Task: estimate the transition-state theory on r²SCAN+rVV10 (no better than guessing on published processes) result for the initial uptake of MoO2Cl2 after the inhibitor HCOOH (100 Pa; a layer with a one-molecule gap in each cell wherever it stays) on bare Mo(110) versus amorphous SiO2 with 4.1 OH per nm² (precursor at 10 Pa) (remark: this method missed its lab check on sticking probabilities; first steps on ideal surfaces, not a film's selectivity; one patch of a glass that a learned potential made; the slab has a lower form; this approach missed its lab check on selectivity; uptake on SiO2 may be too low).
Answer: log10[uptake rate on Mo(110) / uptake rate on SiO₂] at 250 °C 6.6